When a (110)-oriented WHfO4 surface in I41md (film thickness 9.6 Å) is calculated with DFT-HSE06, the calculated Eg is 0.33 eV.
We ran DFT-HSE06 on a (001)-oriented InSc2N3 surface in Cmcm (film thickness 4.5 Å) and found that its nearest-neighbor distance averaged over all atoms is 2.164 Å, its film thickness (nucleus to nucleus) is 2.461 Å and its min. internuclear distance is 2.110 Å.